DFT results

| formula | space group | functional | theoretical band gap [eV] |
|---|---|---|---|
| AuAg₂F₆ | C2/c, no. 15 | HSE | 0.00 |